First-principles data

r²SCAN+rVV10 on rescaled r²SCAN geometries predicts that one fluorine atom captured by a single vacancy in cubic W (Pm-3n, #223) (the lowest of the inequivalent W sites, vacancies in equilibrium, under 1 bar of F2, if no compound forms) (remark: not checked against measurements) has a base-10 logarithm of the solid solubility of fluorine at 100 °C in atoms per matrix atom of -36.9, a base-10 logarithm of the solid solubility of fluorine at 400 °C in atoms per matrix atom of -22.0 and a base-10 logarithm of the solid solubility of fluorine at 800 °C in atoms per matrix atom of -15.0.